We ran r2SCAN on MgHg₄Zn₂Se₇ (magnesium mercury zinc selenide) (Imm2) (remark: doubtful: the gap is so narrow that the bands may be inverted) and found that its m_e* is 0.04 m_e.
When BaSr2CaMg4Co4Sn8 (I4/mmm) is calculated with MACE-MPA-0 (machine-learned potential), the heat of formation is -0.19 eV per atom.
We ran LDA on Ba₂Al₂O₅ (barium aluminum oxide) (Immm) (remark: doubtful) and found that its orientationally averaged effective hole mass (harmonic average) is 1.834 m_e.
We ran PET-MAD-S 1.6 (machine-learned potential) on Sr₃MoS₆ (strontium molybdenum sulfide) (P2₁/c) and found that its lowest ω_opt(Γ) (< 0 if imaginary) is -66.21 cm-1.